We ran r²SCAN on a Ga atom (bonded to 5 O; 3.61 Å from the defect) at interstitial H (charge +1; as a hydroxyl; nearest metals Ga at 2.4 Å, Ga at 2.6 Å, Ga at 2.6 Å, Ga at 2.8 Å and Ga at 3.4 Å) in amorphous Ga-Zn-O with Ga:Zn = 5:1 (remark: such values missed their lab check; a learned potential made the glass; includes a lasting rearrangement of the glass) and found that its C_Q (e²qQ/h) of ⁷¹Ga is 14.9 MHz and its quadrupolar asymmetry parameter ηQ is 0.49.